Calculations on an In atom (bonded to 5 O; to 6 O without the defect; 2.61 Å from the defect) at an O vacancy holding one H (charge +1; as H on metal; the missing O was bonded to 3 In and 1 Ga; nearest metals Ga at 1.9 Å, In at 2.2 Å, In at 2.4 Å, In at 2.6 Å and Ga at 3.6 Å) in InGaZnO$_{4}$ in the amorphous state with DFT (r2SCAN) (remark: not checked against measurements; a learned potential made the glass; without the cell's charged background, about 0.2 eV higher per unit of positive charge; with the core hole its sign may differ) yield an initial-state chemical shift of the In 1s binding energy from its mean in the defect-free film of 0.42 eV and an In 1s binding energy shift in the initial-state approximation, relative to the same atom without the defect of 0.06 eV.